DFT results

[GGA-PBE] CdSnO3 [C2/m], -2% biaxial strain in the (001) plane: strain energy = 5.524 meV/atom, mean in-plane normal stress in the tension-positive convention = -2.931 GPa